Calculated properties

crystal  symmetry  case  method  remark  result
PdRu2Hf3  P4/mmm  -  optB88-vdW  -  density of states within about 0.2 eV of the Fermi level 0.604 states/eV per atom
In2AuTi  P4/mmm  -  r²SCAN  -  density of states within about 0.2 eV of the Fermi level 0.551 states/eV per atom; mean Fermi velocity 4.391 10⁵ m/s; Drude plasma energy (mean over directions) 4.149 eV; Drude plasma energy (in the basal plane) 3.998 eV; Drude plasma energy (along c) 4.437 eV; resistivity times mean free path, ρλ (mean over directions) 15.64 10⁻¹⁶ Ω m²
PtPdF6  R-3  -  r²SCAN  -  density of states within about 0.2 eV of the Fermi level 1.097 states/eV per atom
Ti2TaAu  Ama2  on the lattice of Ti2VAu  r²SCAN+SOC  doubtful: the average over energy may be far from the value at the Fermi level itself, and can even change the other way  density of states within about 0.2 eV of the Fermi level 0.604 states/eV per atom
Co2W  Immm  -  PBEsol+SOC  -  density of states within about 0.2 eV of the Fermi level 1.296 states/eV per atom; largest spin moment on one atom 0.431 μB; largest orbital moment on one atom, in size 0.048 μB
Cd2Au3  I4/mmm  -  r²SCAN+SOC  -  density of states within about 0.2 eV of the Fermi level 0.260 states/eV per atom
Sn2Ir2Zn  P-3m1  -  vdW-DF2  -  density of states within about 0.2 eV of the Fermi level 0.557 states/eV per atom
Ta2O3  C2/c  -  SCAN  -  density of states within about 0.2 eV of the Fermi level 0.201 states/eV per atom
CuRh2Mo  I4/mmm  -  DFT-LDA  -  density of states within about 0.2 eV of the Fermi level 0.566 states/eV per atom; mean Fermi velocity 4.917 10⁵ m/s
ZrLuGe  P4/nmm  -  HSE  -  density of states within about 0.2 eV of the Fermi level 0.400 states/eV per atom
Hf2WC3  P-3m1  -  WC  -  density of states within about 0.2 eV of the Fermi level 0.243 states/eV per atom
ScHf4Ti  Amm2  +1.2% biaxial strain in the (100) plane  TM  -  density of states within about 0.2 eV of the Fermi level 0.734 states/eV per atom; energy relative to the unstrained cell 3.565 meV/atom; mean in-plane stress, positive in tension 2.406 GPa